HISS+SOC gives InGaSTe [P3̄m1, #164] a calculated band gap of 0.44 eV. evGW0@PBEsol gives CdGaAsS [R3m, #160] (+2% (0001) biaxial strain) a calculated band gap of 1.27 eV. HSE06 hybrid DFT gives Cu2MgSiTe4 [I-42m] a calculated band gap of 1.56 eV. HSE06 hybrid DFT gives Ta₃Co [P4/mmm, #123] a calculated band gap of 0.00 eV. HSE12s+SOC gives Be₃Cd₅S₈ [R3m, #160] a calculated band gap of 2.68 eV. DFT-LDA gives In₂Al₅As₄P₃ [R3m, #160] a calculated band gap of 0.89 eV. r2SCAN meta-GGA gives BeZn₄S₄Se [R3m, #160] a calculated band gap of 2.43 eV. HSE06 hybrid DFT predicts that InGaAsP [R3m, #160] has a calculated band gap of 0.33 eV.